compound	case	functional	remark	result
SiH3N(CH3)2 on the PF3-modified Mo3Si(110) slab (silicon termination, initial PF3 surface density 3.7 per nm²)	1.35 nm² cell	RPBE//rev-vdW-DF2	the same calculation in rev-vdW-DF2 missed its lab check on clean surfaces; the layer rearranges into a higher form than its reference, and a lower one may exist	binding energy to the surface (negative if bound) 0.40 eV; change in adsorption energy relative to the clean surface (positive = weaker binding) 1.51 eV
TiCl4 adsorbed on Al-terminated γ-TiAl(110) precovered with 8.8 CH3 per nm²	1.37 nm² cell	r2SCAN+rVV10//rev-vdW-DF2	the same calculation in rev-vdW-DF2 missed its lab check on clean surfaces; the surface itself rearranges; the layer rearranges into a higher form than its reference, and a lower one may exist; the layer has a lower arrangement that the search missed; the search may have missed a lower arrangement of the layer; may include a further rebuilding of the surface; the layer is metastable; the slab's lower magnetic state isn't used	binding energy to the surface (negative if bound) -1.73 eV; change in adsorption energy relative to the clean surface (positive = weaker binding) 0.90 eV
adsorbed Al(C2H5)3 on a NiAl(110) surface terminated by aluminum and nickel and already carrying 1.2 acetylacetonate ligands per square nanometer	1.64 nm² cell, acac: acetylacetonate	r2SCAN+rVV10//rev-vdW-DF2	the same calculation in rev-vdW-DF2 missed its lab check on clean surfaces	binding energy to the surface (negative if bound) -1.38 eV
O3 on As-S-dimer-terminated GaAs(100) with (2×2) periodicity	coverage 0.78 per nm², intact	r2SCAN+rVV10	not checked against measurements; at best metastable, as a reacted form is lower in r2SCAN+rVV10	ΔE_ads (negative means binding) -1.60 eV
C2H4 adsorbed on fluorinated rutile SnO2(110) with 4.7 terminal and 4.7 bridging F per nm²	coverage 0.78 per nm², intact	r2SCAN+rVV10	not checked against measurements; depends on the slab's thickness	ΔE_ads (negative means binding) -0.43 eV
GaMe3 adsorbed on fluorinated MgO(111), with 13.1 bridging F per nm²	coverage 1.09 per nm², intact	ωB97M-V//r2SCAN+rVV10	not checked against measurements	ΔE_ads (negative means binding) -0.43 eV
SiCl4 adsorbed on Si-terminated CoSi2(111) precovered with 5.4 Co per nm²	1.12 nm² cell	r2SCAN+rVV10//rev-vdW-DF2	the same calculation in rev-vdW-DF2 missed its lab check on clean surfaces; may include the slab's own magnetism	binding energy to the surface (negative if bound) -0.97 eV
atomic Cl on NiSi2(111), Si termination, precovered by 8.7 Cl per nm²	1.15 nm² cell	optB88-vdW//rev-vdW-DF2	the same calculation in rev-vdW-DF2 missed its lab check on clean surfaces; the surface itself rearranges; the layer rearranges into a higher form than its reference, and a lower one may exist	binding energy to the surface (negative if bound) -2.29 eV; change in adsorption energy relative to the clean surface (positive = weaker binding) 1.28 eV
adsorbed SiBrI3 on Si-terminated Mo5Si3(110)	-	rev-vdW-DF2	this method missed its lab check	binding energy to the surface (negative if bound) -2.60 eV; ΔEf [HBr(g)/SiH4(g)/HI(g)/H2(g) reference] -5.34 eV
Ru(cymene)(chd) adsorbed on Ru(10-15) precovered with 11.8 H per nm²	1.69 nm² cell, chd: 1,3-cyclohexadiene, cymene: p-cymene	r2SCAN+rVV10//rev-vdW-DF2	the same calculation in rev-vdW-DF2 missed its lab check on clean surfaces; an adsorbate's ring lies on the surface, and has nearly left its metal; an adsorbed state may be short-lived; it may split as it lands	binding energy to the surface (negative if bound) -4.18 eV; change in adsorption energy relative to the clean surface (positive = weaker binding) 2.22 eV
Co(tmeda)Cl2 adsorbed on Co/Si-terminated CoSi(100) precovered with 2.6 N(CH3)2 per nm²	1.56 nm² cell, tmeda: tetramethylethylenediamine	RPBE//rev-vdW-DF2	the same calculation in rev-vdW-DF2 missed its lab check on clean surfaces; an adsorbed state may be short-lived	binding energy to the surface (negative if bound) 1.26 eV; change in adsorption energy relative to the clean surface (positive = weaker binding) 2.40 eV
atomic I on RuAl(100), Al termination, precovered by 5.6 I per nm²	1.07 nm² cell	r2SCAN+rVV10//rev-vdW-DF2	the same calculation in rev-vdW-DF2 missed its lab check on clean surfaces	binding energy to the surface (negative if bound) -2.39 eV; change in adsorption energy relative to the clean surface (positive = weaker binding) 0.71 eV
HBr adsorbed on bare GaP(110)	coverage 0.80 per nm², intact	HSE06-D3//r2SCAN+rVV10	the same calculation in r2SCAN+rVV10 missed its lab check; at best metastable, as a reacted form is lower in r2SCAN+rVV10	ΔE_ads (negative means binding) -0.50 eV
CF2/H:4H-SiC(000-1), with each top-layer C bonded to a single H	coverage 1.02 per nm², intact	RPBE-D3//r2SCAN+rVV10	not checked against measurements; at best metastable, as a reacted form is lower in r2SCAN+rVV10	ΔE_ads (negative means binding) -0.13 eV
GeH4 adsorbate on F-modified α-cristobalite SiO2(101) (F: 4.9 nm⁻²)	coverage 0.61 per nm², intact	HSE06-D3//r2SCAN+rVV10	not checked against measurements	ΔE_ads (negative means binding) -0.25 eV
Ru(CO)4 adsorbed on Ru/Si-terminated CsCl-type RuSi(110) precovered with 4.1 I per nm²	0.97 nm² cell	r2SCAN+rVV10//rev-vdW-DF2	the same calculation in rev-vdW-DF2 missed its lab check on clean surfaces	binding energy to the surface (negative if bound) -2.62 eV
HCHO on Ir(100)	-	rev-vdW-DF2	this method missed its lab check	binding energy to the surface (negative if bound) -1.48 eV; E_f [CH4(g)/H2O(g)/H2(g) reference] 0.85 eV
Si3H8 on nickel-terminated δ-Ni2Si(100) (axes b < a < c) with a pre-existing PF3 coverage of 2.9 per nm²	1.05 nm² cell	rev-vdW-DF2	this method missed its lab check on clean surfaces; the layer rearranges into a higher form than its reference, and a lower one may exist; an adsorbate has partly split; it may split as it lands	binding energy to the surface (negative if bound) -3.05 eV; change in adsorption energy relative to the clean surface (positive = weaker binding) 0.45 eV
Zr(NEtMe)4 adsorbed on a free monolayer of MoS2, with one top S in 16 missing	coverage 0.72 per nm², intact	r2SCAN+rVV10	not checked against measurements; the gap nearly closes, so it's sensitive to the cell and method	ΔE_ads (negative means binding) -0.97 eV
Si2Cl6 adsorbed on Si-terminated IrSi(011) (axes b < a < c) precovered with 5.1 F per nm²	1.57 nm² cell	RPBE//rev-vdW-DF2	the same calculation in rev-vdW-DF2 missed its lab check on clean surfaces	binding energy to the surface (negative if bound) 0.67 eV; change in adsorption energy relative to the clean surface (positive = weaker binding) 0.27 eV
Si3H8 adsorbed on Si-terminated C54-TiSi2(111) precovered with 13.2 F per nm²	1.36 nm² cell	optB88-vdW//rev-vdW-DF2	the same calculation in rev-vdW-DF2 missed its lab check on clean surfaces; the surface itself rearranges; the layer rearranges into a lower form than its reference; it may split as it lands; the layer has a lower arrangement that the search missed; the search may have missed a lower arrangement of the layer; may include a further rebuilding of the surface; the layer is metastable	binding energy to the surface (negative if bound) -0.56 eV
BF3 adsorbate on a bare β-Si3N4(0001) slab	coverage 0.67 per nm², intact	HSE06-D3//r2SCAN+rVV10	not checked against measurements; the surface is metastable, as it has a lower form; at best metastable, as a reacted form is lower in r2SCAN+rVV10	ΔE_ads (negative means binding) -0.38 eV
Zn(C2H5)2 adsorbed at Rh(111) with 2.5 nm⁻² of pre-adsorbed Me-amd	1.57 nm² cell, Me-amd: N,N'-dimethylacetamidinate	RPBE//rev-vdW-DF2	the same calculation in rev-vdW-DF2 missed its lab check on clean surfaces; it may split as it lands	binding energy to the surface (negative if bound) 1.47 eV
adsorbed PF3 on Al-terminated Ni2Al3(10-11)	-	RPBE//rev-vdW-DF2	the same calculation in rev-vdW-DF2 missed its lab check; an adsorbate has partly split; some starts fell apart, so it may be short-lived	binding energy to the surface (negative if bound) -1.19 eV; E_f [HF(g)/PH3(g)/H2(g) reference] -2.21 eV
Cl-precovered Mo(110) (8.0 Cl per nm²) with adsorbed CH3CH(CH3)OH	1.12 nm² cell	optB88-vdW//rev-vdW-DF2	the same calculation in rev-vdW-DF2 missed its lab check on clean surfaces; the layer rearranges into a higher form than its reference, and a lower one may exist	binding energy to the surface (negative if bound) -0.62 eV; change in adsorption energy relative to the clean surface (positive = weaker binding) 0.46 eV
atomic Cl adsorbed on Si-terminated PtSi(011) (axes b < a < c) precovered with 3.8 CH2CHCH2 per nm²	1.58 nm² cell	optB88-vdW//rev-vdW-DF2	the same calculation in rev-vdW-DF2 missed its lab check on clean surfaces	binding energy to the surface (negative if bound) -3.73 eV; change in adsorption energy relative to the clean surface (positive = weaker binding) 0.06 eV
EtOH adsorbed on fluorinated anatase TiO2(001), with 4.7 terminal F per nm²	coverage 0.78 per nm², intact	rev-vdW-DF2//r2SCAN+rVV10	not checked against measurements; the real surface's reconstruction is left out	ΔE_ads (negative means binding) -1.11 eV
atomic Cl adsorbed on Al-terminated D023-ZrAl3(110)	-	r2SCAN+rVV10//rev-vdW-DF2	the same calculation in rev-vdW-DF2 missed its lab check	binding energy to the surface (negative if bound) -4.18 eV; formation energy relative to HCl(g) and H2(g) -1.91 eV
SiMe2Cl2 adsorbed on Si(111), with one H on each top Si atom	coverage 0.87 per nm², intact	ωB97M-V//r2SCAN+rVV10	not checked against measurements	ΔE_ads (negative means binding) -0.35 eV
NH2 adsorbed on the clean ZrN(100) surface	coverage 0.73 per nm², intact	rev-vdW-DF2	the same calculation in r2SCAN+rVV10 missed its lab check; the program warned about an electronic state	ΔE_ads (negative means binding) -3.51 eV
atomic N adsorbed on bare tetragonal SrTiO3(001), SrO-ended	coverage 0.83 per nm²	RPBE-D3//r2SCAN+rVV10	not checked against measurements; the real surface's reconstruction is left out; a bond of the surface opens	ΔE_ads (negative means binding) -2.46 eV; E_ads (vs. ½ N2) 2.60 eV
ZnEt2 adsorbed on bare rutile GeO2(110)	coverage 0.93 per nm², intact	rev-vdW-DF2//r2SCAN+rVV10	not checked against measurements; depends on the slab's thickness; at best metastable, as a reacted form is lower in r2SCAN+rVV10	ΔE_ads (negative means binding) -0.94 eV